alpha-Al2S3 (P61), As substituting for S (site 2 of 3), 1 in 18
functional: PBE+D3
cell spin magnetic moment: 1 μ_B
max. atomic spin moment ms: 0.267 μ_B

Hf2N2S (P63/mmc), F substituting for S, 1 in 6
functional: PBEsol
remark: doubtful
cell spin magnetic moment: 0.178 μ_B
max. atomic spin moment ms: 0.022 μ_B

GeS₂ (C2/m, monoclinic), bismuth substituting for germanium, 1 in 12
functional: rVV10
remark: doubtful: the cell isn't fully relaxed
cell spin magnetic moment: 1 μ_B
max. atomic spin moment ms: 0.130 μ_B

Sc₂O₃ (P-3m1, trigonal), nitrogen substituting for oxygen (6-fold site), 5.56% N
functional: r2SCAN
cell spin magnetic moment: 1 μ_B
max. atomic spin moment ms: 0.531 μ_B

Pb₂ZnO₃ (P4mm, tetragonal), aluminum substituting for zinc (site 1 of 2), 1 in 4
functional: rev-vdW-DF2
remark: doubtful: the moment doesn't fit the electron count, so bands are partly filled on this k-mesh
cell spin magnetic moment: 0.750 μ_B
max. atomic spin moment ms: 0.034 μ_B

ScGaO₃ (R3c, rhombohedral), mercury substituting for gallium, 1 in 8
functional: rSCAN
cell spin magnetic moment: 1 μ_B
max. atomic spin moment ms: 0.112 μ_B

rutile GeO2 (P42/mnm), neutral Ge vacancy, 24-atom cell
functional: PBE
cell spin magnetic moment: 3.969 μ_B
max. atomic spin moment ms: 0.509 μ_B

Cd₆SSe₅ (P3m1, trigonal), neutral cadmium vacancy (site 5 of 6), 36-atom cell
functional: PBE
remark: doubtful: the moment doesn't fit the electron count, so bands are partly filled on this k-mesh
cell spin magnetic moment: 1.346 μ_B
max. atomic spin moment ms: 0.149 μ_B

HfTiO₄ (I4₁md, tetragonal), niobium substituting for titanium, 1 in 6
functional: r2SCAN
cell spin magnetic moment: 0.999 μ_B
max. atomic spin moment ms: 0.277 μ_B

InGa₇Se₈ (Pm, monoclinic), chlorine substituting for selenium (site 8 of 8), 6.25% Cl
functional: LDA
remark: doubtful: the moment doesn't fit the electron count, so bands are partly filled on this k-mesh
cell spin magnetic moment: 0.601 μ_B
max. atomic spin moment ms: 0.188 μ_B

K₂AlF₅ (P4/mmm, tetragonal), neutral potassium self-interstitial, 32-atom cell
functional: LDA
remark: doubtful
cell spin magnetic moment: 0.110 μ_B
max. atomic spin moment ms: 0.002 μ_B

Sr₂HfTiO₆ (I4/m, tetragonal), nitrogen substituting for oxygen (6-fold site), 16.7% N
functional: revPBE
cell spin magnetic moment: 1 μ_B
max. atomic spin moment ms: 0.544 μ_B

nevskite (BiSe) (P-3m1), neutral Bi-on-Se antisite (site 3 of 3), 36-atom cell
functional: LDA
remark: doubtful
cell spin magnetic moment: 0.016 μ_B
max. atomic spin moment ms: 0.001 μ_B

Zn₄GeSiO₈ (P3m1, trigonal), nitrogen substituting for oxygen (site 3 of 4), 1 in 16
functional: PBEsol+U
cell spin magnetic moment: 0.999 μ_B
max. atomic spin moment ms: 0.377 μ_B

NaBeSb (P6₃/mmc, hexagonal), gallium substituting for beryllium, under -1.6% of biaxial strain in the (0001) plane, 1 in 8
functional: PBEsol
remark: doubtful
cell spin magnetic moment: 0.276 μ_B
max. atomic spin moment ms: 0.034 μ_B

zinc-blende GaP (F-43m), neutral P vacancy, 32-atom cell
functional: PBEsol
remark: doubtful
cell spin magnetic moment: 0.330 μ_B
max. atomic spin moment ms: 0.025 μ_B

Sn₂GeSiO₈ (Pm, monoclinic), aluminum substituting for tin (site 2 of 2), 12.5% Al
functional: vdW-DF-cx
remark: doubtful
cell spin magnetic moment: 0.249 μ_B
max. atomic spin moment ms: 0.036 μ_B

WMoSe₄ (P-6m2, hexagonal), antimony substituting for molybdenum, under +2.4% of biaxial strain in the (0001) plane, 1 in 4
functional: PBE+D3(BJ)
cell spin magnetic moment: 0.994 μ_B
max. atomic spin moment ms: 0.233 μ_B

In4SbP3 (P-43m), neutral In vacancy, 32-atom cell
functional: r²SCAN+rVV10
remark: doubtful
cell spin magnetic moment: 0.483 μ_B
max. atomic spin moment ms: 0.038 μ_B

TiSiC₂ (P3m1, trigonal), indium substituting for silicon (site 3 of 3), 16.7% In
functional: PBE0
remark: doubtful
cell spin magnetic moment: 0.000 μ_B
max. atomic spin moment ms: 0.000 μ_B

NaH (Fm-3m), neutral H vacancy, 32-atom cell
functional: PBE
cell spin magnetic moment: 1 μ_B
max. atomic spin moment ms: 0.020 μ_B

PdSeS (P2₁/c, monoclinic), nitrogen substituting for sulfur, 1 in 8
functional: rVV10
remark: doubtful: the moment doesn't fit the electron count, so bands are partly filled on this k-mesh
cell spin magnetic moment: 0.630 μ_B
max. atomic spin moment ms: 0.195 μ_B

Sr2ScVO6 (I4/m), neutral Sc-on-Sr antisite, 30-atom cell
functional: PBE
cell spin magnetic moment: 1 μ_B
max. atomic spin moment ms: 0.435 μ_B

Hf₂TiS₃Se₃ (P3m1, trigonal), chlorine substituting for sulfur (site 3 of 3), 1 in 12
functional: PBEsol
remark: doubtful
cell spin magnetic moment: 0.000 μ_B
max. atomic spin moment ms: 0.000 μ_B